DFT results

When the Ru(0001) surface reaction step Al(CH3)2(s) + RuCl2(CO)3(s) → Al(CH3)2Cl(s) + RuCl(CO)3(s), with (s) denoting an adsorbed surface species is calculated with optB88-vdW//rev-vdW-DF2 (remark: this method puts whole depositions too far uphill), the ΔE$_{rxn}$ (species adsorbed separately) is -0.36 eV.

We ran optB88-vdW//rev-vdW-DF2 on the reaction HF* → F* + H* on Mo(321) (remark: not checked against measurements) and found that its ΔE$_{rxn}$ (species adsorbed separately) is -2.20 eV.